Calculated properties

## amorphous 4:2:3 indium-gallium-zinc oxide, O atom (bonded to 2 In and 2 Zn at 2.02 to 2.26 Å), no defects, quench #3
LAK on r2SCAN geometries results
remark: such values missed their lab check; a learned potential made the glass
quadrupole coupling C_Q of ¹⁷O: -1.25 MHz

## amorphous InGaZnO4 (cooled at 3 K/ps), O atom (bonded to 3 In; 3.12 Å from the defect) at interstitial H (charge -1; as a hydroxyl; nearest metals Ga at 2.4 Å, Ga at 2.4 Å, In at 2.6 Å, In at 2.7 Å and In at 2.9 Å)
r2SCAN results
remark: such values missed their lab check; a learned potential made the glass; metals trap two of the electrons, and in HSE06 such forms are almost never as stable as charge +1
quadrupole coupling C_Q of ¹⁷O: 4.27 MHz
field-gradient asymmetry η: 0.26

## amorphous 1:2:1 indium-gallium-zinc oxide, O atom (bonded to 2 Ga and 1 Zn at 1.84 to 1.95 Å), no defects, quench #1
HSE06 on r2SCAN geometries results
remark: such values missed their lab check; a learned potential made the glass
quadrupole coupling C_Q of ¹⁷O: 5.21 MHz

## amorphous 2:1:1 indium-gallium-zinc oxide, O atom (bonded to 1 In, 1 Ga and 2 Zn; 2.36 Å from the defect) at an O vacancy (charge 0; the missing O was bonded to 2 In and 2 Zn; nearest metals In at 1.3 Å, In at 1.8 Å, Zn at 2.3 Å, Zn at 2.7 Å and Ga at 3.5 Å)
HSE06 on r2SCAN geometries results
remark: such values missed their lab check; a learned potential made the glass; includes a lasting rearrangement of the glass
quadrupole coupling C_Q of ¹⁷O: -3.27 MHz

## a-InGaO (In:Ga = 2:1), O atom (bonded to 4 In at 2.07 to 2.27 Å), no defects, quench #1
r2SCAN results
remark: such values missed their lab check; a learned potential made the glass
quadrupole coupling C_Q of ¹⁷O: -1.30 MHz
field-gradient asymmetry η: 0.56

## amorphous 2:1:2 indium-gallium-zinc oxide, O atom (bonded to 2 In and 2 Zn; 3.28 Å from the defect) at an O vacancy holding one H (charge -1; as H on metal; the missing O was bonded to 2 In and 2 Zn; nearest metals Zn at 2.0 Å, In at 2.1 Å, In at 2.3 Å, Zn at 2.4 Å and Ga at 2.7 Å)
HSE06 on r2SCAN geometries results
remark: such values missed their lab check; a learned potential made the glass; it may ionize in a larger cell; metals trap two of the electrons, and in HSE06 such forms are almost never as stable as charge +1; the sign means little, as η is near 1
quadrupole coupling C_Q of ¹⁷O: -1.20 MHz

## amorphous In-Ga oxide (In:Ga = 3:1), O atom (bonded to 4 In at 2.14 to 2.35 Å), defect-free, quenched sample 4
HSE06 on r2SCAN geometries results
remark: such values missed their lab check; a learned potential made the glass
quadrupole coupling C_Q of ¹⁷O: 3.07 MHz

## a-GaZnO (Ga:Zn = 2:1), O atom (bonded to 1 Ga and 2 Zn at 1.84 to 2.01 Å), no defects, quench #2
LAK on r2SCAN geometries results
remark: such values missed their lab check; a learned potential made the glass
quadrupole coupling C_Q of ¹⁷O: 4.31 MHz

## amorphous 1:3:2 indium-gallium-zinc oxide, O atom (bonded to 1 In, 2 Ga and 1 Zn; 3.02 Å from the defect) at an O vacancy (charge +2; the missing O was bonded to 1 In and 2 Ga; nearest metals Ga at 2.2 Å, In at 2.6 Å, Ga at 3.0 Å, Zn at 3.4 Å and In at 3.5 Å)
r2SCAN results
remark: such values missed their lab check; a learned potential made the glass; includes a lasting rearrangement of the glass
quadrupole coupling C_Q of ¹⁷O: -2.76 MHz
field-gradient asymmetry η: 0.74

## a-InGaO (In:Ga = 1:2), O atom (bonded to 3 Ga; 3.84 Å from the defect) at interstitial H (charge -1; as a hydroxyl; nearest metals In at 2.6 Å, In at 2.8 Å, Ga at 2.9 Å, Ga at 3.0 Å and Ga at 3.4 Å)
LAK on r2SCAN geometries results
remark: such values missed their lab check; a learned potential made the glass; metals trap two of the electrons, and in HSE06 such forms are almost never as stable as charge +1
quadrupole coupling C_Q of ¹⁷O: 5.30 MHz

## amorphous 1:4:1 indium-gallium-zinc oxide, O atom (bonded to 2 Ga and 1 Zn; 3.18 Å from the defect) at an O vacancy (charge +2; the missing O was bonded to 1 In and 2 Ga; nearest metals Ga at 2.4 Å, In at 2.5 Å, Ga at 2.9 Å, Ga at 2.9 Å and Ga at 3.3 Å)
LAK on r2SCAN geometries results
remark: such values missed their lab check; a learned potential made the glass
quadrupole coupling C_Q of ¹⁷O: 5.58 MHz

## amorphous 1:1:2 indium-gallium-zinc oxide, O atom (bonded to 1 In and 3 Zn; 2.78 Å from the defect) at interstitial H (charge -1; as H on metal; nearest metals Zn at 1.7 Å, Zn at 1.7 Å, Zn at 2.7 Å, In at 2.9 Å and Zn at 3.0 Å)
HSE06 on r2SCAN geometries results
remark: such values missed their lab check; a learned potential made the glass; usually not the lowest form at this charge
quadrupole coupling C_Q of ¹⁷O: -3.01 MHz

## amorphous In-Ga oxide (In:Ga = 1:1), O atom (bonded to 1 In and 3 Ga; 3.93 Å from the defect) at interstitial H (charge -1; as a hydroxyl; nearest metals Ga at 2.5 Å, In at 2.6 Å, Ga at 2.8 Å, In at 3.2 Å and In at 3.3 Å)
HSE06 on r2SCAN geometries results
remark: such values missed their lab check; a learned potential made the glass; metals trap two of the electrons, and in HSE06 such forms are almost never as stable as charge +1
quadrupole coupling C_Q of ¹⁷O: -3.35 MHz

## amorphous 1:1:4 indium-gallium-zinc oxide, O atom (bonded to 2 In and 2 Zn; to 1 In, 1 Ga and 2 Zn without the defect; 2.52 Å from the defect) at interstitial H (charge -1; as H on metal; nearest metals Ga at 1.5 Å, In at 2.3 Å, Zn at 2.5 Å, Zn at 2.5 Å and Zn at 3.1 Å)
r2SCAN results
remark: such values missed their lab check; a learned potential made the glass; usually not the lowest form at this charge; includes a lasting rearrangement of the glass
quadrupole coupling C_Q of ¹⁷O: 1.82 MHz
field-gradient asymmetry η: 0.53

## amorphous 3:2:1 indium-gallium-zinc oxide, O atom (bonded to 1 In, 1 Ga and 1 Zn; 2.53 Å from the defect) at an O vacancy holding one H (charge -1; as H on metal; the missing O was bonded to 2 In and 1 Zn; nearest metals In at 2.0 Å, Zn at 2.3 Å, In at 2.5 Å, Ga at 2.8 Å and Ga at 3.4 Å)
r2SCAN results
remark: such values missed their lab check; a learned potential made the glass; it may ionize in a larger cell; metals trap two of the electrons, and in HSE06 such forms are almost never as stable as charge +1
quadrupole coupling C_Q of ¹⁷O: 5.43 MHz
field-gradient asymmetry η: 0.14

## amorphous 2:3:1 indium-gallium-zinc oxide, O atom (bonded to 2 Ga and 1 Zn at 1.84 to 1.87 Å), no defects, quench #2
r2SCAN with semicore states results
remark: such values missed their lab check; a learned potential made the glass
quadrupole coupling C_Q of ¹⁷O: 5.59 MHz

## amorphous 5:1:3 indium-gallium-zinc oxide, O atom (neighbours In at 2.12 Å (which has 6 O), In at 2.14 Å (6 O), In at 2.20 Å (5 O), In at 2.25 Å (6 O); 2.53 Å from the defect) at interstitial H (charge -1; as H on metal; nearest metals In at 1.9 Å, In at 1.9 Å, In at 2.5 Å, In at 2.8 Å and Zn at 3.3 Å)
LAK on r2SCAN geometries results
remark: such values missed their lab check; a learned potential made the glass; usually not the lowest form at this charge; the sign means little, as η is near 1
quadrupole coupling C_Q of ¹⁷O: 1.52 MHz
field-gradient asymmetry η: 0.83

## a-Ga2O3, O atom (bonded to 3 Ga at 1.87 to 1.97 Å) (the 2nd highest in coupling of 3 such), no defects, quench #2
HSE06 on r2SCAN geometries results
remark: such values missed their lab check; a learned potential made the glass
quadrupole coupling C_Q of ¹⁷O: 6.13 MHz

## a-InGaO (In:Ga = 1:5), O atom (bonded to 3 Ga at 1.85 to 1.98 Å) (the higher in coupling of 2 such), no defects, quench #1
r2SCAN with semicore states results
remark: such values missed their lab check; a learned potential made the glass
quadrupole coupling C_Q of ¹⁷O: 5.88 MHz

## amorphous In-Ga-Zn oxide (In:Ga:Zn = 2:1:3), O atom (of a hydroxyl; neighbours Zn at 1.98 Å (which has 4 O), In at 2.16 Å (5 O), Zn at 2.33 Å (4 O); H at 1.014 Å; 1.01 Å from the defect) at an O vacancy holding two H (charge +2; as one H on metal and a hydroxyl; the missing O was bonded to 1 In and 2 Zn; nearest metals Zn at 1.9 Å, In at 2.2 Å, Zn at 2.4 Å, In at 3.1 Å and Zn at 3.6 Å)
LAK on r2SCAN geometries results
remark: such values missed their lab check; a learned potential made the glass
quadrupole coupling C_Q of ¹⁷O: -3.94 MHz
field-gradient asymmetry η: 0.57

## a-GaZnO (Ga:Zn = 5:1), O atom (bonded to 3 Ga at 1.85 to 1.96 Å), no defects, quench #2
HSE06 on r2SCAN geometries results
remark: such values missed their lab check; a learned potential made the glass
quadrupole coupling C_Q of ¹⁷O: 5.82 MHz

## amorphous In2O3, O atom (bonded to 3 In at 2.12 to 2.21 Å), defect-free, quenched sample 2
r2SCAN results
remark: such values missed their lab check; a learned potential made the glass
quadrupole coupling C_Q of ¹⁷O: -3.01 MHz
field-gradient asymmetry η: 0.79

## a-InZnO (In:Zn = 1:5), O atom (bonded to 3 In; 3.13 Å from the defect) at interstitial H (charge -1; as a hydroxyl; nearest metals Zn at 2.4 Å, Zn at 2.5 Å, In at 2.6 Å, Zn at 2.7 Å and In at 2.9 Å)
HSE06 on r2SCAN geometries results
remark: such values missed their lab check; a learned potential made the glass; it may ionize in a larger cell; metals trap two of the electrons, and in HSE06 such forms are almost never as stable as charge +1
quadrupole coupling C_Q of ¹⁷O: 3.98 MHz

## amorphous 1:3:6 indium-gallium-zinc oxide, O atom (bonded to 2 Ga and 1 Zn; 3.07 Å from the defect) at an O vacancy (charge +2; the missing O was bonded to 1 Ga and 3 Zn; nearest metals Zn at 2.2 Å, Ga at 2.5 Å, Zn at 2.6 Å, Zn at 2.7 Å and Zn at 3.4 Å)
LAK on r2SCAN geometries results
remark: such values missed their lab check; a learned potential made the glass
quadrupole coupling C_Q of ¹⁷O: 5.02 MHz

## amorphous 4:1:1 indium-gallium-zinc oxide, O atom (bonded to 3 In and 1 Zn; 2.49 Å from the defect) at an O vacancy holding one H (charge -1; as H on metal; the missing O was bonded to 1 In and 2 Ga; nearest metals Zn at 1.7 Å, In at 1.8 Å, In at 2.3 Å, In at 2.4 Å and Ga at 3.5 Å)
r2SCAN results
remark: such values missed their lab check; a learned potential made the glass; metals trap two of the electrons, and in HSE06 such forms are almost never as stable as charge +1
quadrupole coupling C_Q of ¹⁷O: 1.79 MHz
field-gradient asymmetry η: 0.40

## a-InZnO (In:Zn = 1:2), O atom (bonded to 2 In and 2 Zn; 3.57 Å from the defect) at an O vacancy (charge 0; the missing O was bonded to 2 In and 2 Zn; nearest metals In at 1.5 Å, Zn at 1.9 Å, In at 2.6 Å, Zn at 3.0 Å and Zn at 3.0 Å)
LAK on r2SCAN geometries results
remark: such values missed their lab check; a learned potential made the glass
quadrupole coupling C_Q of ¹⁷O: -2.49 MHz

## a-InZnO (In:Zn = 1:1), O atom (bonded to 3 In and 1 Zn; 3.34 Å from the defect) at an O vacancy (charge 0; the missing O was bonded to 2 In and 3 Zn; nearest metals Zn at 1.7 Å, In at 2.0 Å, Zn at 2.2 Å, Zn at 2.6 Å and In at 2.6 Å)
LAK on r2SCAN geometries results
remark: such values missed their lab check; a learned potential made the glass
quadrupole coupling C_Q of ¹⁷O: 2.54 MHz

## a-InZnO (In:Zn = 1:3), O atom (bonded to 1 In and 3 Zn; 2.73 Å from the defect) (the higher in coupling of 2 such) at an O vacancy holding two H (charge 0; as two H on metals; the missing O was bonded to 2 In and 2 Zn; nearest metals Zn at 1.9 Å, Zn at 2.3 Å, In at 2.4 Å, In at 2.6 Å and Zn at 2.7 Å)
HSE06 on r2SCAN geometries results
remark: such values missed their lab check; a learned potential made the glass; includes a lasting rearrangement of the glass
quadrupole coupling C_Q of ¹⁷O: 1.28 MHz